Relaxed structures from a DFT study of interstitial Cu at the Te core of the Frank partial of interstitial type in CdTe (F-43m)

They can include metastable forms and reference structures, such as a clean host or a free molecule. Learned potentials proposed many of the starting structures, and made any amorphous part.

The defect in the dipole's cell (Cd312CuTe312, charge +1), relaxed in r2SCAN:
625
Lattice="24.1519 -24.6526 0.0031 23.9229 24.6526 -0.1369 0 0 18.5481" pbc="T T T"
Cd 33.392 -11.354 -0.054
Te 22.629 -0.461 -0.054
Cd 41.626 2.282 -0.088
Te 25.328 3.302 -0.053
Te 33.548 3.312 -0.069
Cd 28.051 4.226 -0.054
Cd 35.852 5.057 -0.068
Te 19.871 7.131 -0.059
Te 28.048 7.083 -0.085
Cd 22.599 8.008 -0.072
Cd 30.725 8.102 -0.109
Te 22.673 10.857 -0.092
Cd 25.368 11.787 -0.106
Cd 17.398 12.176 -0.071
Cd 25.468 -22.235 0.021
Cd 27.917 -18.442 -0.011
Te 27.922 -15.626 -0.02
Cd 30.614 -14.786 -0.012
Te 30.628 -11.969 -0.03
Te 22.63 -11.828 -0.031
Cd 25.301 -10.86 -0.033
Te 33.354 -8.506 -0.041
Te 17.328 -8.365 -0.025
Cd 12.029 -8.122 0.012
Te 25.34 -8.02 -0.038
Cd 36.131 -7.958 -0.019
Cd 19.925 -7.168 -0.034
Cd 28.047 -7.127 -0.036
Te 12.189 -5.283 0.028
Cd 6.751 -5.112 0.014
Te 36.077 -5.083 0.022
Te 19.953 -4.304 -0.042
Te 28.105 -4.276 -0.034
Cd 30.846 -3.441 -0.027
Cd 22.637 -3.319 -0.039
Te 6.698 -2.288 -0.009
Cd 4.035 -1.384 -0.008
Te 30.865 -0.554 0.003
Cd 17.014 0.328 -0.008
Cd 33.591 0.346 -0.016
Cd 25.354 0.449 -0.034
Te 17.018 3.329 0.026
Cd 19.75 4.254 -0.03
Te 9.023 5.231 -0.036
Te 11.851 8.466 0.021
Cd 14.676 8.76 -0.02
Te 14.62 11.623 -0.04
Te 3.961 1.434 0.053
Cd 11.784 5.704 0.404
Cd 37.716 1.99 1.07
Cd 40.48 -1.375 2.023
Te 43.098 -2.349 2.123
Cd 13.328 -0.882 2.083
Cd 45.487 2.395 2.148
Te 40.227 -5.815 2.186
Cd 42.976 -5.154 2.173
Te 15.991 -4.631 2.248
Cd 7.97 -1.178 2.204
Te 40.316 1.408 2.217
Te 8.209 1.606 2.19
Cd 32.146 4.275 2.245
Te 37.389 4.524 2.231
Cd 15.606 4.581 2.247
Cd 39.946 5.78 2.151
Te 23.97 7.076 2.247
Te 32.107 7.179 2.209
Cd 26.678 8.013 2.234
Cd 34.559 8.686 2.157
Te 26.726 10.862 2.213
Te 18.637 11.064 2.244
Te 34.685 11.536 2.178
Cd 21.368 11.857 2.226
Cd 29.394 11.883 2.197
Te 21.399 14.692 2.203
Te 29.446 14.738 2.186
Cd 24.09 15.592 2.193
Cd 32.03 15.943 2.177
Cd 16.079 16.024 2.219
Te 24.086 18.423 2.172
Cd 26.735 19.405 2.173
Cd 24.091 23.221 2.151
Te 24.198 -23.261 2.303
Te 21.378 -19.442 2.3
Cd 24.003 -18.428 2.298
Te 15.998 -16.054 2.306
Te 31.921 -15.776 2.298
Te 23.955 -15.602 2.294
Cd 18.593 -14.888 2.292
Cd 26.612 -14.642 2.292
Te 34.681 -12.346 2.294
Te 18.64 -12.051 2.289
Te 26.63 -11.814 2.289
Cd 13.283 -11.745 2.312
Cd 29.334 -10.953 2.289
Cd 21.259 -10.93 2.286
Te 37.422 -9.058 2.295
Te 13.428 -8.898 2.328
Te 21.307 -8.08 2.279
Te 29.363 -8.118 2.286
Cd 15.934 -7.5 2.28
Cd 32.112 -7.373 2.277
Cd 23.981 -7.091 2.281
Te 8.203 -5.874 2.307
Cd 10.752 -4.585 2.331
Te 32.141 -4.506 2.293
Te 24.028 -4.24 2.273
Cd 18.573 -3.397 2.283
Cd 26.74 -3.329 2.284
Te 2.806 -2.413 2.308
Te 34.894 -0.89 2.346
Te 18.546 -0.51 2.261
Te 26.761 -0.474 2.281
Cd 29.489 0.425 2.318
Cd 21.249 0.47 2.263
Cd 5.468 2.391 2.254
Te 21.2 3.33 2.265
Te 29.449 3.291 2.265
Te 12.847 3.982 2.324
Cd 23.938 4.226 2.266
Te 5.043 5.193 2.294
Cd 7.687 6.068 2.297
Te 15.836 7.49 2.275
Cd 18.593 8.21 2.255
Cd 10.523 9.494 2.314
Cd 13.338 12.734 2.28
Cd 34.923 -3.829 2.357
Te 10.737 -1.756 2.717
Cd 37.066 0.024 4.004
Te 39.037 -2.053 4.351
Cd 11.84 5.585 4.37
Cd 38.905 -4.839 4.505
Te 6.753 -2.264 4.522
Cd 44.367 -1.42 4.45
Te 14.662 -0.925 4.542
Te 4.027 1.434 4.517
Te 44.258 1.388 4.461
Te 17.048 3.388 4.528
Te 41.371 5.083 4.479
Te 35.958 7.919 4.475
Cd 30.729 8.102 4.529
Cd 38.482 9.284 4.49
Te 22.678 10.865 4.546
Te 30.762 10.978 4.517
Cd 25.374 11.793 4.532
Cd 33.293 12.318 4.501
Te 25.414 14.635 4.512
Te 17.366 14.991 4.539
Cd 28.076 15.625 4.503
Cd 20.111 15.698 4.521
Te 20.112 18.515 4.492
Te 28.078 18.467 4.485
Cd 22.792 19.406 4.491
Te 22.842 22.233 4.471
Cd 25.521 -22.244 4.564
Te 25.293 -19.421 4.61
Cd 20.058 -18.515 4.618
Cd 27.925 -18.448 4.61
Te 19.989 -15.701 4.614
Te 27.919 -15.63 4.606
Cd 30.609 -14.793 4.604
Cd 22.622 -14.657 4.61
Te 14.684 -12.522 4.625
Te 30.624 -11.973 4.609
Te 22.626 -11.823 4.608
Cd 33.377 -11.315 4.613
Cd 17.239 -11.231 4.603
Cd 25.297 -10.855 4.606
Te 9.5 -9.488 4.638
Te 33.351 -8.478 4.607
Te 17.336 -8.376 4.581
Te 25.339 -8.015 4.603
Cd 36.134 -7.952 4.619
Cd 19.935 -7.184 4.6
Cd 28.046 -7.121 4.605
Cd 6.761 -5.099 4.595
Te 19.979 -4.319 4.583
Te 28.104 -4.271 4.606
Cd 14.649 -3.85 4.612
Cd 30.848 -3.442 4.613
Cd 22.658 -3.318 4.592
Cd 4.069 -1.388 4.611
Te 30.863 -0.554 4.645
Te 22.657 -0.46 4.575
Cd 33.589 0.346 4.627
Cd 17.22 0.475 4.579
Cd 25.378 0.453 4.599
Cd 41.607 2.282 4.564
Te 25.338 3.305 4.584
Te 33.547 3.313 4.57
Cd 28.06 4.229 4.584
Cd 19.803 4.277 4.571
Cd 35.85 5.06 4.571
Te 9.043 5.163 4.607
Te 19.878 7.147 4.578
Te 28.052 7.085 4.552
Cd 22.61 8.017 4.567
Te 11.839 8.385 4.587
Cd 14.653 8.744 4.565
Te 14.607 11.604 4.599
Cd 17.386 12.163 4.558
Cd 12.036 -8.154 4.657
Te 12.161 -5.301 4.683
Te 36.08 -5.076 4.662
Cd 9.092 2.384 4.769
Cu 10.744 -1.742 5.171
Cd 37.706 1.994 5.679
Cd 40.473 -1.376 6.669
Cd 12.965 -0.307 6.694
Te 11.474 2.143 6.748
Te 40.221 -5.819 6.824
Cd 42.97 -5.155 6.814
Te 43.092 -2.35 6.769
Cd 45.527 2.388 6.755
Te 13.008 4.487 6.836
Cd 39.939 5.783 6.792
Te 32.105 7.177 6.849
Cd 34.56 8.678 6.8
Te 34.684 11.528 6.819
Cd 29.393 11.884 6.835
Te 21.395 14.684 6.84
Te 29.441 14.74 6.824
Cd 24.086 15.587 6.83
Cd 32.018 15.961 6.81
Te 24.095 18.421 6.807
Cd 26.746 19.402 6.801
Cd 24.115 23.234 6.776
Te 24.247 -23.247 6.879
Te 21.377 -19.449 6.931
Te 29.201 -19.421 6.934
Cd 23.996 -18.429 6.92
Te 31.907 -15.781 6.927
Te 23.955 -15.603 6.926
Cd 18.588 -14.884 6.931
Cd 26.613 -14.645 6.921
Te 34.681 -12.392 6.915
Te 18.632 -12.046 6.927
Cd 13.289 -11.773 6.949
Te 26.628 -11.815 6.924
Cd 29.331 -10.952 6.924
Cd 21.254 -10.929 6.928
Te 37.417 -9.069 6.932
Te 21.303 -8.079 6.923
Te 29.364 -8.116 6.924
Cd 15.965 -7.579 6.914
Cd 32.113 -7.367 6.933
Cd 23.978 -7.088 6.921
Te 8.152 -5.853 6.936
Te 16.068 -4.71 6.886
Te 32.145 -4.501 6.936
Te 24.025 -4.237 6.918
Cd 18.619 -3.399 6.903
Cd 26.738 -3.327 6.925
Te 2.832 -2.412 6.922
Cd 7.939 -1.363 6.87
Te 18.61 -0.508 6.871
Te 26.755 -0.472 6.93
Cd 21.305 0.478 6.899
Te 40.294 1.405 6.864
Cd 5.054 2.422 6.929
Te 21.206 3.337 6.893
Te 29.448 3.291 6.907
Cd 23.946 4.23 6.9
Cd 32.146 4.273 6.886
Cd 15.981 4.535 6.892
Te 37.386 4.517 6.868
Cd 7.725 6.07 6.918
Te 23.974 7.079 6.886
Te 15.795 7.448 6.903
Cd 26.683 8.015 6.871
Cd 18.576 8.195 6.891
Cd 10.517 9.434 6.888
Te 26.726 10.864 6.852
Te 18.622 11.048 6.879
Cd 21.358 11.847 6.862
Cd 13.331 12.724 6.919
Cd 16.073 16.019 6.855
Te 15.993 -16.051 6.95
Te 13.438 -8.928 6.966
Cd 10.707 -4.592 6.981
Cd 34.927 -3.818 6.997
Te 34.91 -0.879 6.986
Cd 29.483 0.425 6.959
Te 7.703 1.426 6.994
Te 10.659 -1.789 7.602
Cd 37.065 0.034 8.676
Te 14.715 -0.992 8.88
Te 39.03 -2.059 8.994
Cd 38.903 -4.846 9.146
Cd 44.385 -1.418 9.084
Te 44.289 1.391 9.078
Te 41.377 5.082 9.112
Cd 11.742 5.723 9.114
Te 35.96 7.914 9.117
Cd 38.48 9.29 9.138
Cd 33.287 12.323 9.135
Cd 28.066 15.615 9.144
Te 20.12 18.518 9.127
Te 28.055 18.454 9.13
Cd 22.801 19.412 9.123
Te 22.865 22.241 9.097
Cd 25.381 -22.238 9.245
Te 25.268 -19.413 9.244
Cd 27.899 -18.436 9.24
Te 19.99 -15.7 9.248
Te 27.912 -15.621 9.243
Cd 30.604 -14.785 9.238
Cd 22.624 -14.66 9.245
Te 30.626 -11.97 9.242
Te 22.625 -11.826 9.245
Cd 25.296 -10.857 9.242
Te 33.354 -8.515 9.244
Te 17.34 -8.388 9.245
Te 25.336 -8.017 9.24
Cd 19.932 -7.176 9.243
Cd 28.042 -7.122 9.242
Te 19.97 -4.308 9.237
Te 28.102 -4.272 9.245
Cd 14.64 -3.893 9.176
Cd 22.652 -3.316 9.238
Te 6.718 -2.307 9.239
Te 22.639 -0.457 9.242
Cd 17.231 0.392 9.188
Cd 25.365 0.452 9.25
Te 3.856 1.396 9.238
Cd 9.334 2.315 9.165
Cd 41.636 2.282 9.179
Te 17.092 3.337 9.23
Te 25.328 3.305 9.228
Te 33.547 3.311 9.21
Cd 28.052 4.226 9.223
Cd 19.846 4.271 9.225
Te 9.029 5.099 9.229
Cd 35.855 5.051 9.213
Te 19.867 7.141 9.214
Te 28.049 7.083 9.192
Cd 22.603 8.014 9.201
Cd 30.726 8.101 9.167
Te 11.846 8.486 9.233
Cd 14.679 8.742 9.229
Te 22.668 10.86 9.184
Te 30.759 10.977 9.154
Te 14.62 11.603 9.232
Cd 25.366 11.786 9.17
Cd 17.397 12.169 9.198
Te 25.404 14.628 9.151
Te 17.369 14.995 9.175
Cd 20.115 15.701 9.158
Cd 20.062 -18.514 9.25
Te 14.677 -12.516 9.28
Cd 33.393 -11.366 9.25
Cd 17.24 -11.242 9.253
Te 9.488 -9.484 9.267
Cd 12.034 -8.181 9.286
Cd 36.129 -7.962 9.256
Te 12.161 -5.336 9.289
Cd 6.739 -5.128 9.273
Te 36.077 -5.086 9.297
Cd 30.845 -3.44 9.253
Cd 4.048 -1.421 9.263
Te 30.861 -0.554 9.283
Cd 33.588 0.345 9.262
Cd 37.732 1.984 10.364
Te 11.853 1.975 11.059
Cd 40.482 -1.376 11.298
Cd 13.475 -0.485 11.285
Cd 42.975 -5.157 11.449
Te 43.101 -2.351 11.398
Te 7.79 1.483 11.436
Cd 45.472 2.392 11.418
Te 13.008 4.494 11.425
Cd 39.952 5.778 11.43
Cd 34.557 8.689 11.434
Te 24.087 18.423 11.448
Cd 24.11 23.221 11.427
Te 29.184 -19.428 11.548
Te 31.914 -15.779 11.547
Te 40.225 -5.826 11.461
Te 16.014 -4.682 11.515
Cd 7.991 -1.299 11.534
Te 40.341 1.408 11.492
Cd 5.133 2.411 11.518
Te 29.445 3.291 11.545
Cd 23.93 4.221 11.549
Cd 32.143 4.275 11.523
Te 37.395 4.523 11.51
Cd 15.953 4.568 11.549
Cd 7.699 6.078 11.542
Te 23.963 7.072 11.521
Te 32.105 7.18 11.486
Cd 26.673 8.011 11.508
Cd 18.591 8.206 11.54
Te 26.724 10.86 11.488
Te 18.624 11.055 11.521
Te 34.681 11.539 11.455
Cd 21.36 11.851 11.505
Cd 29.391 11.885 11.473
Te 21.392 14.686 11.48
Te 29.445 14.741 11.461
Cd 24.084 15.59 11.471
Cd 16.07 16.012 11.494
Cd 32.026 15.959 11.457
Cd 26.739 19.4 11.454
Te 24.183 -23.262 11.568
Te 21.37 -19.444 11.571
Cd 23.992 -18.426 11.567
Te 16.002 -16.056 11.587
Te 23.951 -15.601 11.566
Cd 18.596 -14.888 11.573
Cd 26.608 -14.641 11.562
Te 34.684 -12.429 11.572
Te 18.638 -12.051 11.573
Te 26.627 -11.814 11.561
Cd 13.279 -11.742 11.6
Cd 29.33 -10.954 11.561
Cd 21.258 -10.929 11.565
Te 37.414 -9.081 11.567
Te 13.414 -8.895 11.626
Te 21.303 -8.079 11.562
Te 29.362 -8.119 11.559
Cd 15.943 -7.547 11.553
Cd 32.113 -7.382 11.56
Cd 23.977 -7.09 11.56
Te 8.191 -5.856 11.579
Cd 10.752 -4.582 11.613
Te 32.139 -4.514 11.57
Te 24.024 -4.239 11.558
Cd 34.92 -3.835 11.632
Cd 18.575 -3.403 11.552
Cd 26.736 -3.329 11.564
Te 2.828 -2.416 11.593
Te 34.889 -0.896 11.622
Te 18.517 -0.51 11.56
Te 26.753 -0.474 11.571
Cd 29.482 0.426 11.597
Cd 21.231 0.461 11.554
Te 21.186 3.325 11.563
Te 15.812 7.47 11.557
Cd 10.537 9.39 11.62
Cd 13.328 12.712 11.554
Te 10.815 -1.726 11.681
Cd 37.059 0.021 13.28
Te 39.033 -2.056 13.622
Cd 44.374 -1.419 13.723
Te 22.851 22.235 13.745
Cd 38.903 -4.843 13.777
Cd 14.642 -3.841 13.842
Te 14.539 -0.992 13.813
Te 44.281 1.39 13.753
Cd 41.627 2.279 13.844
Te 33.549 3.313 13.844
Cd 35.852 5.062 13.846
Te 41.379 5.079 13.757
Te 28.047 7.083 13.827
Te 35.959 7.921 13.75
Cd 22.598 8.007 13.841
Cd 30.724 8.104 13.803
Cd 38.482 9.289 13.768
Te 22.672 10.856 13.821
Te 30.761 10.98 13.791
Cd 25.368 11.788 13.807
Cd 17.361 12.142 13.84
Cd 33.289 12.332 13.775
Te 25.412 14.631 13.786
Te 17.354 14.972 13.814
Cd 28.074 15.623 13.781
Cd 20.098 15.69 13.797
Te 20.112 18.509 13.766
Te 28.08 18.464 13.767
Cd 22.792 19.406 13.769
Cd 25.431 -22.245 13.871
Te 25.28 -19.418 13.879
Cd 20.064 -18.515 13.898
Cd 27.913 -18.443 13.876
Te 19.994 -15.701 13.894
Te 27.914 -15.626 13.876
Cd 30.605 -14.793 13.863
Cd 22.627 -14.659 13.889
Te 14.684 -12.517 13.909
Te 30.629 -11.974 13.873
Te 22.626 -11.825 13.885
Cd 33.395 -11.357 13.888
Cd 17.238 -11.224 13.888
Cd 25.298 -10.859 13.883
Te 9.495 -9.472 13.915
Te 33.354 -8.511 13.878
Te 17.328 -8.371 13.879
Cd 12.008 -8.086 13.937
Te 25.337 -8.019 13.879
Cd 36.131 -7.963 13.891
Cd 19.924 -7.175 13.879
Cd 28.044 -7.125 13.88
Cd 6.766 -5.106 13.898
Te 36.078 -5.087 13.933
Te 19.958 -4.309 13.87
Te 28.102 -4.275 13.882
Cd 30.845 -3.444 13.886
Cd 22.64 -3.318 13.873
Te 6.785 -2.278 13.879
Cd 4.106 -1.396 13.897
Te 30.86 -0.556 13.919
Te 22.622 -0.46 13.873
Cd 33.584 0.346 13.9
Cd 17.088 0.375 13.891
Cd 25.349 0.449 13.882
Te 3.919 1.421 13.856
Cd 8.834 2.272 13.895
Te 17.009 3.344 13.903
Te 25.323 3.302 13.868
Cd 28.048 4.225 13.861
Cd 19.775 4.255 13.882
Te 8.899 5.098 13.879
Cd 11.687 5.349 13.94
Te 19.863 7.131 13.857
Te 11.819 8.221 13.888
Cd 14.612 8.706 13.89
Te 14.582 11.565 13.871
Te 12.114 -5.238 13.985
Te 11.638 1.871 14.107
Cd 11.543 -0.99 14.293
Cd 37.714 1.993 14.948
Cd 40.473 -1.378 15.937
Te 43.091 -2.351 16.037
Te 40.22 -5.823 16.095
Cd 42.968 -5.157 16.085
Te 40.299 1.404 16.135
Cd 45.536 2.386 16.062
Te 37.39 4.515 16.141
Cd 39.943 5.781 16.067
Te 32.105 7.179 16.12
Cd 26.674 8.01 16.145
Cd 34.557 8.687 16.07
Te 26.725 10.86 16.124
Te 34.685 11.536 16.088
Cd 21.363 11.854 16.138
Cd 29.392 11.885 16.11
Te 21.398 14.689 16.113
Te 29.445 14.741 16.1
Cd 24.09 15.592 16.103
Cd 16.068 16.015 16.129
Cd 32.021 15.972 16.096
Te 24.101 18.425 16.082
Cd 26.754 19.409 16.086
Cd 24.12 23.235 16.052
Te 24.257 -23.245 16.226
Te 21.385 -19.45 16.209
Te 29.18 -19.406 16.207
Cd 24.005 -18.431 16.202
Te 15.998 -16.053 16.223
Te 31.908 -15.733 16.196
Te 23.963 -15.605 16.204
Cd 18.591 -14.879 16.209
Cd 26.622 -14.651 16.205
Te 34.689 -12.445 16.191
Te 18.633 -12.042 16.209
Te 26.632 -11.821 16.198
Cd 13.28 -11.738 16.22
Cd 29.336 -10.962 16.194
Cd 21.255 -10.927 16.203
Te 37.413 -9.075 16.204
Te 13.419 -8.893 16.234
Te 21.299 -8.077 16.198
Te 29.366 -8.124 16.195
Cd 15.943 -7.534 16.202
Cd 32.115 -7.372 16.193
Cd 23.974 -7.089 16.195
Te 8.169 -5.845 16.234
Te 16.019 -4.676 16.172
Te 32.145 -4.506 16.204
Te 24.018 -4.239 16.192
Cd 18.57 -3.385 16.184
Cd 26.731 -3.331 16.199
Te 2.838 -2.404 16.205
Cd 8.06 -1.398 16.224
Te 18.508 -0.502 16.203
Te 26.75 -0.476 16.2
Cd 29.478 0.424 16.231
Cd 21.212 0.462 16.184
Te 7.649 1.403 16.24
Cd 5.041 2.439 16.218
Te 21.17 3.326 16.198
Te 29.446 3.29 16.178
Cd 23.913 4.22 16.183
Cd 32.144 4.274 16.157
Cd 7.69 6.133 16.198
Te 23.966 7.07 16.158
Te 15.817 7.479 16.199
Cd 18.587 8.21 16.178
Cd 10.547 9.361 16.185
Te 18.628 11.06 16.156
Cd 13.326 12.719 16.194
Cd 10.679 -4.468 16.319
Cd 34.926 -3.824 16.267
Te 34.907 -0.884 16.253
Cd 15.886 4.551 16.271
Te 12.958 4.63 16.482
Te 10.758 -1.688 16.812
Te 11.999 2.067 17.025
Cd 37.064 0.03 17.936
Te 14.481 -0.877 18.18
Cd 9.336 2.483 18.185
Te 39.031 -2.058 18.264
Cd 38.903 -4.844 18.416
Cd 44.379 -1.419 18.354
Te 44.279 1.39 18.369
Te 41.38 5.081 18.387
Te 35.96 7.918 18.385
Cd 38.479 9.297 18.403
Te 30.762 10.978 18.427
Cd 33.291 12.325 18.407
Te 25.409 14.629 18.423
Te 17.373 15.002 18.449
Cd 28.07 15.62 18.416
Cd 20.118 15.705 18.431
Te 20.119 18.521 18.399
Te 28.067 18.459 18.409
Cd 22.8 19.412 18.396
Te 22.857 22.24 18.367
Te 25.282 -19.412 18.528
Cd 20.067 -18.516 18.527
Te 19.995 -15.702 18.523
Cd 22.628 -14.662 18.521
Te 14.678 -12.509 18.539
Cd 17.234 -11.22 18.528
Te 9.504 -9.482 18.542
Cd 14.639 -3.711 18.453
